Relaxed structures from a DFT study of the reaction AlCl3(g) → AlCl2* + Cl* (dissociative adsorption; AlCl2 goes to the N atom and Cl to the In atom) at two top atoms that face each other across a trough (bare In and bare N) on clean InN(10-10)

They can include metastable forms and reference structures, such as a clean host or a free molecule. Learned potentials proposed many of the starting structures, and made any amorphous part.

A slab (AlCl3H16In48N48), relaxed in r2SCAN+rVV10 with the first 48 atoms held:
116
Lattice="14.1508 0 0 0 11.4112 0 0 0 25" pbc="T T F"
H 0 5.147 6
H 3.538 5.147 6
H 7.075 5.147 6
H 10.613 5.147 6
H 0 10.852 6
H 3.538 10.852 6
H 7.075 10.852 6
H 10.613 10.852 6
H 0 2.487 6.701
H 3.538 2.487 6.701
H 7.075 2.487 6.701
H 10.613 2.487 6.701
H 0 8.193 6.701
H 3.538 8.193 6.701
H 7.075 8.193 6.701
H 10.613 8.193 6.701
In 0 0 7.658
In 3.538 0 7.658
In 7.075 0 7.658
In 10.613 0 7.658
N 0 2.165 7.658
N 3.538 2.165 7.658
N 7.075 2.165 7.658
N 10.613 2.165 7.658
In 0 5.706 7.658
In 3.538 5.706 7.658
In 7.075 5.706 7.658
In 10.613 5.706 7.658
N 0 7.87 7.658
N 3.538 7.87 7.658
N 7.075 7.87 7.658
N 10.613 7.87 7.658
In 1.769 2.853 8.68
In 5.307 2.853 8.68
In 8.844 2.853 8.68
In 12.382 2.853 8.68
N 1.769 5.018 8.68
N 5.307 5.018 8.68
N 8.844 5.018 8.68
N 12.382 5.018 8.68
In 1.769 8.558 8.68
In 5.307 8.558 8.68
In 8.844 8.558 8.68
In 12.382 8.558 8.68
N 1.769 10.723 8.68
N 5.307 10.723 8.68
N 8.844 10.723 8.68
N 12.382 10.723 8.68
N 1.787 2.134 10.714
N 5.301 2.136 10.701
N 8.842 2.13 10.701
N 12.384 2.131 10.706
In 1.77 5.656 10.738
In 5.306 5.657 10.733
In 8.851 5.658 10.734
In 12.383 5.655 10.738
N 1.777 7.84 10.712
N 5.303 7.836 10.702
N 8.848 7.838 10.701
N 12.381 7.837 10.707
In 1.764 11.364 10.732
In 5.303 11.374 10.719
In 8.842 11.364 10.733
In 12.372 11.363 10.735
In 0.007 2.844 11.701
In 10.611 2.844 11.701
In 3.555 2.86 11.729
In 7.069 2.863 11.691
In 3.548 8.536 11.721
In 7.075 8.533 11.696
In 10.611 8.549 11.707
In 0.002 8.551 11.701
N 0.002 4.997 11.763
N 3.54 5.011 11.77
N 7.078 5.012 11.753
N 10.615 4.998 11.766
N 3.548 10.694 11.75
N 7.057 10.689 11.753
N 10.603 10.703 11.768
N 14.144 10.704 11.753
N 7.067 2.124 13.735
N 0.004 2.114 13.786
N 3.574 2.129 13.817
N 10.614 2.109 13.784
N 0.003 7.812 13.785
N 3.562 7.821 13.822
N 7.09 7.818 13.766
N 10.601 7.818 13.795
In 3.477 11.396 13.805
In 7.097 11.396 13.806
In 3.555 5.642 13.895
In 7.077 5.646 13.874
In 0.004 5.655 13.881
In 10.608 5.657 13.886
In 10.598 11.367 13.886
In 14.121 11.37 13.867
In 1.779 2.984 14.571
In 8.832 2.974 14.554
In 12.381 2.996 14.554
In 1.77 8.688 14.565
In 8.838 8.703 14.58
In 12.381 8.688 14.555
In 5.348 2.962 14.703
In 5.348 8.574 14.657
N 1.772 5.009 14.814
N 5.32 5.013 14.832
N 8.842 4.997 14.815
N 12.382 5.017 14.817
N 1.75 10.713 14.755
N 5.269 10.709 14.782
N 8.811 10.732 14.818
N 12.365 10.711 14.817
Al 5.287 10.98 16.584
Cl 6.21 1.548 16.958
Cl 6.302 9.065 17.182
Cl 3.489 11.006 17.686

A slab (AlCl3H16In48N48), relaxed in r2SCAN+rVV10 with the first 48 atoms held:
116
Lattice="14.1508 0 0 0 11.4112 0 0 0 25" pbc="T T F"
H 0 5.147 6
H 3.538 5.147 6
H 7.075 5.147 6
H 10.613 5.147 6
H 0 10.852 6
H 3.538 10.852 6
H 7.075 10.852 6
H 10.613 10.852 6
H 0 2.487 6.701
H 3.538 2.487 6.701
H 7.075 2.487 6.701
H 10.613 2.487 6.701
H 0 8.193 6.701
H 3.538 8.193 6.701
H 7.075 8.193 6.701
H 10.613 8.193 6.701
In 0 0 7.658
In 3.538 0 7.658
In 7.075 0 7.658
In 10.613 0 7.658
N 0 2.165 7.658
N 3.538 2.165 7.658
N 7.075 2.165 7.658
N 10.613 2.165 7.658
In 0 5.706 7.658
In 3.538 5.706 7.658
In 7.075 5.706 7.658
In 10.613 5.706 7.658
N 0 7.87 7.658
N 3.538 7.87 7.658
N 7.075 7.87 7.658
N 10.613 7.87 7.658
In 1.769 2.853 8.68
In 5.307 2.853 8.68
In 8.844 2.853 8.68
In 12.382 2.853 8.68
N 1.769 5.018 8.68
N 5.307 5.018 8.68
N 8.844 5.018 8.68
N 12.382 5.018 8.68
In 1.769 8.558 8.68
In 5.307 8.558 8.68
In 8.844 8.558 8.68
In 12.382 8.558 8.68
N 1.769 10.723 8.68
N 5.307 10.723 8.68
N 8.844 10.723 8.68
N 12.382 10.723 8.68
N 1.785 2.132 10.716
N 5.312 2.148 10.709
N 8.839 2.148 10.709
N 12.365 2.132 10.716
In 1.771 5.654 10.743
In 5.282 5.652 10.73
In 8.869 5.652 10.73
In 12.38 5.654 10.743
N 1.777 7.847 10.719
N 5.275 7.827 10.691
N 8.875 7.827 10.691
N 12.374 7.847 10.718
In 5.244 11.39 10.681
In 8.907 11.39 10.68
In 1.781 11.363 10.766
In 12.37 11.363 10.766
N 7.075 10.603 11.484
In 0 2.836 11.708
In 7.075 2.928 11.703
N 7.075 5.061 11.738
In 7.075 8.456 11.653
In 0 8.556 11.708
In 3.545 8.557 11.729
In 10.606 8.557 11.729
In 3.556 2.847 11.751
In 10.594 2.846 11.752
N 0 4.996 11.761
N 3.532 5.005 11.781
N 10.619 5.004 11.781
N 0 10.712 11.791
N 3.569 10.717 11.848
N 10.582 10.717 11.848
In 7.076 0.071 13.35
N 7.075 2.164 13.725
N 7.075 7.778 13.735
N 0 2.118 13.805
N 3.572 2.123 13.822
N 10.578 2.123 13.823
N 0 7.83 13.796
N 3.588 7.847 13.835
N 10.563 7.846 13.834
In 7.075 5.603 13.887
In 0 5.662 13.878
In 3.581 5.651 13.906
In 10.57 5.651 13.907
In 0 11.375 13.917
In 3.622 11.402 13.983
In 10.528 11.401 13.983
In 1.786 2.999 14.561
In 12.364 2.998 14.562
In 1.78 8.694 14.567
In 5.379 8.678 14.584
In 8.772 8.677 14.583
In 12.371 8.693 14.567
In 5.336 2.92 14.786
In 8.814 2.92 14.785
N 1.777 5.027 14.799
N 5.321 4.983 14.838
N 8.83 4.982 14.839
N 12.374 5.027 14.799
N 1.813 10.719 14.824
N 12.338 10.719 14.825
N 5.6 10.753 14.77
N 8.551 10.752 14.771
Al 7.075 11.187 16.031
Cl 5.497 1.453 16.887
Cl 8.648 1.451 16.887
Cl 7.074 9.398 17.304
